{"formula": "Ca3SiO", "sg": "I41/a", "xc": "r2SCAN+rVV10", "magnetic moment [μB per atom]": 0.0}
{"formula": "ZrSn2O6", "sg": "P-31m", "case": "(10-11) surface", "xc": "r²SCAN", "ionization energy [eV]": 7.2}
{"formula": "Mg11PbTe12", "sg": "P3m1", "xc": "r²SCAN", "volume [Å³ per atom]": 35}
{"formula": "Al2Ru2Nd2B (001)", "sg": "I4/mmm", "xc": "r²SCAN", "surface energy [J/m²]": 0.7}
{"formula": "K7AsTeS", "sg": "P63mc", "xc": "r2SCAN+rVV10", "magnetic moment [μB per atom]": 0.0}
{"formula": "YMgAlSiO6", "sg": "Ibca", "xc": "r²SCAN", "formation energy [eV per atom]": -3.3}
{"formula": "Ta2Ru4SnGe", "sg": "P4/mmm", "case": "(112) surface", "xc": "r²SCAN", "surface energy [J/m²]": 1.7}
{"formula": "CaLi2S2", "sg": "P-3m1", "xc": "r2SCAN+rVV10", "magnetic moment [μB per atom]": 0.0}
{"formula": "Ir2Si", "sg": "Fm-3m", "xc": "r²SCAN", "shear modulus [GPa]": 72, "Young's modulus [GPa]": 199}
{"formula": "AlPt7 (103)", "sg": "P4/mbm", "xc": "r²SCAN", "work function [eV]": 5.4}
{"formula": "SnMgCa5O8", "sg": "Immm", "xc": "HSE", "volume [Å³ per atom]": 14}
{"formula": "Ru2Al2Si", "sg": "I4/mmm", "xc": "r²SCAN", "shear modulus [GPa]": 93, "Young's modulus [GPa]": 244}
{"formula": "SrCs2O2", "sg": "R-3m", "xc": "the study of doping limits (r2SCAN+rVV10, against HSE06's band edges)", "p-type doping limit above the valence-band top [eV]": 0.57, "n-type doping limit below the conduction-band bottom [eV]": -0.21, "lower doping limit [eV]": -0.21}
{"formula": "BeZn6HgTe8", "sg": "P-42m", "xc": "r²SCAN", "shear modulus [GPa]": 25, "Young's modulus [GPa]": 64}
{"formula": "NbS2 (niobium disulfide)", "sg": "P-62c", "xc": "r2SCAN+rVV10", "remark": "the magnetic order is undecided", "largest atomic moment [μB]": 0.46, "magnetisation [T]": 0.16, "size of the spin polarisation at Fermi level [%]": 76, "lead of parallel spins over the best other order [meV per magnetic atom]": 0.0}
{"formula": "GaB4As5", "sg": "C2", "xc": "r2SCAN+rVV10", "shear modulus [GPa]": 107, "Young's modulus [GPa]": 249}
{"formula": "ZnGa4As4Te", "sg": "I-4", "xc": "r²SCAN", "electronic permittivity by r2SCAN": 11.37}
{"formula": "RuInSr2O6", "sg": "P21/c", "xc": "HSE", "calculated least direct gap [eV]": 2.66}
{"formula": "InLaSrS4", "sg": "P21", "xc": "derived from HSE06, and from the study of doping limits (r2SCAN+rVV10, against HSE06's band edges)", "span between the two doping limits [eV]": 1.07}
{"formula": "Ni3InAs", "sg": "Pbcm", "xc": "r²SCAN", "volume [Å³ per atom]": 14}
{"formula": "Zn3Cd2Ca", "sg": "Cmmm", "xc": "r²SCAN", "volume [Å³ per atom]": 20}
{"formula": "ZrCuCsTe3", "sg": "Cmcm", "xc": "r2SCAN+rVV10", "magnetic moment [μB per atom]": 0.0}
{"formula": "pyrochlore lanthanum stannate (110)", "xc": "r²SCAN", "surface energy [J/m²]": 1.2}
{"formula": "VTiO4", "sg": "Pmm2", "xc": "r2SCAN+rVV10", "remark": "the magnetic order is undecided", "magnetic moment [μB per atom]": 0.2}
{"formula": "Na2Cu(SO4)2", "sg": "P-1", "xc": "r2SCAN+U+rVV10", "energy above competing phases [meV/atom]": 15}
{"formula": "Ga2TaSbO8", "sg": "Pc", "xc": "r²SCAN", "magnetic moment [μB per atom]": 0.0}
{"formula": "Zn4CuLaSr3Na2Si5", "sg": "R3m", "xc": "r2SCAN+rVV10", "volume [Å³ per atom]": 22}
{"formula": "GaBeSiN3", "sg": "P21", "xc": "an optimally tuned hybrid (PBE-based, with a spin-orbit correction)", "calculated excess of the least direct gap over the band gap, by the optimally tuned hybrid [eV]": 0.00}
{"formula": "WZnN2", "sg": "P63/mmc", "xc": "HSE", "calculated least direct gap [eV]": 2.39, "calculated band gap with spin-orbit coupling [eV]": 0.95}
{"formula": "Ir3B", "sg": "P63/mmc", "xc": "r²SCAN", "magnetic moment [μB per atom]": 0.0}
{"formula": "Ru7Ba8O24", "sg": "P3m1", "xc": "HSE", "calculated least direct gap [eV]": 0.97}
{"formula": "corundum-type Ta2Mg4O9 (10-11)", "sg": "P-3c1", "xc": "r²SCAN", "surface energy [J/m²]": 1.4}